First-principles data

Crystal & Space group & Case & Theory & Average DOS within approximately ±0.4 eV of the Fermi level [states/eV per atom] \\
\hline
Nb2WMoSe8 & P3m1 & neutral Se vacancy (site 7 of 8), 36-atom cell & rev-vdW-DF2 & 0.377 \\
RhTi2 & I4/mmm & tungsten substituting for rhodium, substituted fraction x = 1/9 & DFT (r2SCAN) & 0.800 \\